| Formula | Space group | Case | Functional | Remark | Result |
|---|---|---|---|---|---|
| RuCo2Al3(110) slab | #123 | 6.1 Å thin film | HSE06 | doubtful: it includes the strain energy of another functional's geometry | specific surface energy 2.48 J m-2 |
| ScPt3Al2 | #194 | - | PET-MAD-S 1.6 (machine-learned potential) | - | mean atomic volume 16.0 Å³/atom |